| formula | space group | theory | remark | ΔE<sub>f</sub> [eV per atom] |
|---|---|---|---|---|
| Sr2Pd2Ag | Immm | TM | - | -0.40 |
| MgHfPt<sub>2</sub> | Fm-3m, no. 225 | SCAN+rVV10 | - | -1.22 |
| ordered Al<sub>2</sub>Te<sub>0.5</sub>S<sub>2.5</sub> | P1, no. 1 | vdW-DF-cx | doubtful: it includes the strain energy of another functional's geometry | -1.01 |
| RaCu<sub>2</sub>Cl<sub>6</sub> | Immm, no. 71 | PET-MAD-S 1.6 (machine-learned potential) | - | -1.38 |